First-principles data

crystal & space group & case & method & remark & highest optical phonon frequency at Γ [cm-1] & experimental value \\
\hline
HfNbGe2 & Imm2 & - & DFT (PBEsol) & without LO-TO splitting & 275 & - \\
Zn2Rh3Sb & No. 164 & under uniaxial strain of +3% in the [11-20] direction, other dimensions fixed & PET-OMat-S (machine-learned potential) & without LO-TO splitting & 186 & - \\
1T-VTe2 & - & under biaxial strain of -3% in the (0001) plane & HSE06+D3(BJ) & without LO-TO splitting & 274 & - \\
CoTe & No. 194 & in the CrTe lattice & MACE-MPA-0 (machine-learned potential) & without LO-TO splitting & 89 & - \\
enargite-type Cu3PS4 & - & under biaxial strain of +1.6% in the (001) plane & r2SCAN meta-GGA & without LO-TO splitting & 485 & unstrained Cu3PS4 (Pmn21): highest zone-centre phonon 539 cm⁻¹ (298 K, A' mode, IR and Raman) \\
PdBaP & No. 194 & - & DFT (PBEsol) & without LO-TO splitting & 283 & - \\
YNiSb & P63/mmc & - & HSE06 hybrid DFT & without LO-TO splitting & 232 & - \\
Ti2SnAsTe2 & P-4m2 & - & DFT-LDA & without LO-TO splitting & 266 & - \\
PtScP & No. 187 & - & PET-OMAD-S (machine-learned potential) & without LO-TO splitting & 359 & - \\
B4PBiSb2 & No. 160 & - & HSE06 hybrid DFT & without LO-TO splitting & 757 & - \\
HgMgS2 & No. 156 & uniaxial strain ε = +0.75% along [1-100] & r2SCAN meta-GGA & without LO-TO splitting & 359 & - \\
NiCo2Si3P6 & No. 5 & (010) plane strained biaxially by +2.4%, remaining dimensions unchanged & r2SCAN meta-GGA & without LO-TO splitting & 495 & - \\
InZn2Sr & No. 216 & - & DFT-LDA & without LO-TO splitting & 177 & - \\
Rb4SSe & No. 123 & under biaxial strain of -1% in the (001) plane & PET-MAD-S 1.6+D3(BJ) (machine-learned potential) & without LO-TO splitting & 172 & - \\
NaIBr2 & P63/mmc & - & HSE06 hybrid DFT & without LO-TO splitting & 211 & - \\
CuKCs2F6 & No. 225 & under biaxial strain of -0.8% in the (111) plane & DFT (PBEsol) & without LO-TO splitting & 475 & - \\